Within PBEsol, fcc elemental lead is found to have a unit-cell parameter a of 4.928 Å, a mass density of 11.50 g/cm3, an average distance from each atom to its closest neighbor of 3.484 Å and a smallest separation between any lead atom and another atom of 3.484 Å. When it is measured, a = 4.949 Å (fcc) and the density is 11.4 g/cm³ (fcc, 298 K).
Li₂CdSnS₃Se in Cm was studied in HSE06, where its unit-cell parameter a equals 8.133 Å, its unit cell dimension b equals 8.064 Å, its c lattice constant equals 7.019 Å, its mass density equals 3.707 g/cm3, its average distance from each atom to its closest neighbor equals 2.444 Å and its lattice angle β of the conventional cell equals 125.2 °.